Calculated properties

formula, space group, case, theory, "longitudinal modulus, as AMSET was given it [GPa]"
In4 S3, "Pnnm, orthorhombic", -, strained cells' stresses (r²SCAN+rVV10), 63
rhombohedral ZnIn2S4, "R3m, rhombohedral", -, strained cells' stresses (r²SCAN+rVV10), 80
Ga1 La3 Te6, "Cmc21, orthorhombic", -, strained cells' stresses (r²SCAN+rVV10), 63
In4 S8 Sn1, "R3m, rhombohedral", -, strained cells' stresses (r²SCAN+rVV10), 90
Al1 N1 O1 Zn1, "Pmc21, orthorhombic", "temperature: 300, carriers: holes, doping: 19", r2SCAN, 259
Ga4 Ge1 Sb2 Te1, "I-42m, tetragonal", -, strained cells' stresses (r²SCAN), 98
half-Heusler TaRhSn, -, -, strained cells' stresses (r²SCAN), 283
ordered Mg0.25Cd0.75Se, "P-43m, cubic", -, strained cells' stresses (r²SCAN+rVV10), 73
Bi1 Ge1 Na1 Te3, "P3m1, trigonal", -, strained cells' stresses (r²SCAN+rVV10), 66
Cu2 Sc1 Te4 Y1, "P3m1, trigonal", "temperature: 300, bands: hse06, carriers: holes, doping: 19", strained cells' stresses (r²SCAN+rVV10), 95
ordered Hg0.5Cd0.25Zn0.25S, "I-4, tetragonal", "temperature: 600, bands: hse06, carriers: electrons, doping: 19", strained cells' stresses (r²SCAN+rVV10), 91
Ba2 O5 Sc2, "Pbam, orthorhombic", "temperature: 300, carriers: electrons, doping: 19", r2SCAN, 180
In1 Se6 Y3, "R3, rhombohedral", -, strained cells' stresses (r²SCAN), 92
Lu2 S2 Se1, "Immm, orthorhombic", -, strained cells' stresses (r²SCAN+rVV10), 105
As4 Be1 Cd1 Si2, "I-4, tetragonal", -, strained cells' stresses (r²SCAN), 136
ordered CuGaSe1.5S0.5, "C2, monoclinic", -, strained cells' stresses (r²SCAN+rVV10), 122
La1 O6 Rh1 Te1, "P-31c, trigonal", -, strained cells' stresses (r²SCAN+rVV10), 224
ordered BeTe0.6Se0.4, "I-4m2, tetragonal", -, strained cells' stresses (r²SCAN+rVV10), 131
In1 Na3 O3, "P-1, triclinic", -, strained cells' stresses (r²SCAN), 74
arsenopyrite-type RuSbTe, -, -, strained cells' stresses (r²SCAN+rVV10), 226
Al2 Se1 Te2, "Cc, monoclinic", -, strained cells' stresses (r²SCAN+rVV10), 55
Cd2 S4 Si1, "I-42m, tetragonal", -, strained cells' stresses (r²SCAN), 58
ordered AgGaTe0.5S1.5, "C2, monoclinic", "temperature: 600, bands: hse06, carriers: holes, doping: 19", strained cells' stresses (r²SCAN), 83
MgBeSn2P4, I-4, -, strained cells' stresses (r²SCAN), 123
ordered CuIn0.5Ga0.5Se0.5S1.5, "P1, triclinic", -, strained cells' stresses (r²SCAN), 119
cotunnite-type SrH2, "Pnma, orthorhombic", -, strained cells' stresses (r²SCAN), 75
B4 MgSe, -, -, strained cells' stresses (r²SCAN), 73
zinc-blende BePo, "F-43m, cubic", -, strained cells' stresses (r²SCAN), 97
Cu2CdCl4, I-42m, "temperature: 900, bands: hse06, carriers: electrons, doping: 19", strained cells' stresses (r²SCAN), 31
Cd5 O1 S4, "I-4m2, tetragonal", -, strained cells' stresses (r²SCAN+rVV10), 89
Br4 In1 K1, "Pnna, orthorhombic", -, strained cells' stresses (r²SCAN+rVV10), 22
Al2 Ca1 O7 Sb2, "R-3, rhombohedral", "temperature: 900, bands: hse06, carriers: electrons, doping: 19", strained cells' stresses (r²SCAN), 118